Computed values

orthorhombic Co1 O4 Sr2 Zn1 (space group Pmc21) was studied in r2SCAN+U, where its formation energy from the elements equals -2.2 eV/atom.
Within r2SCAN+rVV10, a tetragonal P2 S1 Zn4(1 0 1) slab (space group P43212) is found to have a γ_surf of 0.8 J/m^2.